DFT results

Q: What does r2SCAN give for hexagonal Y<sub>3</sub>PdSn<sub>3</sub>Ge<sub>2</sub> [P-62m, No. 189]?
A: The permittivity at 633 nm (ε1) is -2.7 and the permittivity at 633 nm (ε2) is 24.

Q: What does r2SCAN give for monoclinic Mo<sub>3</sub>Al<sub>2</sub>Si<sub>4</sub> [C2, No. 5]?
A: The permittivity at 633 nm (ε1) is 18 and the permittivity at 633 nm (ε2) is 15.

Q: What does r2SCAN give for tetragonal YScRh<sub>2</sub> [P4/mmm, No. 123]?
A: The permittivity at 633 nm (ε1) is -4.7 and the permittivity at 633 nm (ε2) is 9.6.

Task: estimate the r2SCAN result for orthorhombic HfZr<sub>2</sub>NiIr<sub>2</sub>Al<sub>3</sub> [Amm2, No. 38].
Answer: permittivity at 633 nm (ε1) 5.0 and permittivity at 633 nm (ε2) 23

Task: estimate the r2SCAN result for monoclinic BaTl<sub>4</sub> [C2/m, No. 12].
Answer: permittivity at 633 nm (ε1) -9.5 and permittivity at 633 nm (ε2) 24

Task: estimate the r2SCAN result for hexagonal Ba<sub>2</sub>Zn<sub>6</sub>Ga<sub>3</sub> [P-62m, No. 189].
Answer: permittivity at 633 nm (ε1) -4.1 and permittivity at 633 nm (ε2) 24

Q: What does r2SCAN give for orthorhombic CaAgZn<sub>2</sub> [Cmcm, No. 63]?
A: The permittivity at 633 nm (ε1) is -13 and the permittivity at 633 nm (ε2) is 15.

Task: estimate the r2SCAN result for tetragonal Mn<sub>2</sub>VGa [P4/mmm, No. 123].
Answer: permittivity at 633 nm (ε1) 6.5 and permittivity at 633 nm (ε2) 21